DFT results

crystal  case  theory  result
charge-compensated Dy-doped tetragonal ZrO2 (P42/nmc) with Dy on 6.25% of cation sites and vacancies on 1.56% of O sites  stress-free, one quasi-random Zr30Dy2O63 cell  r2SCAN+rVV10  mean Bader charge of Dy 2.22 e; mean Bader charge of Zr 2.70 e; mean Bader charge of O -1.35 e
monoclinic (P21/c) HfO2 with Dy on 18.8% of the cation sites and compensating vacancies on 4.69% of the O sites  stress-free, one quasi-random Hf26Dy6O61 cell  r2SCAN+rVV10  mean Bader charge of Dy 2.19 e; mean Bader charge of Hf 2.71 e; mean Bader charge of O -1.37 e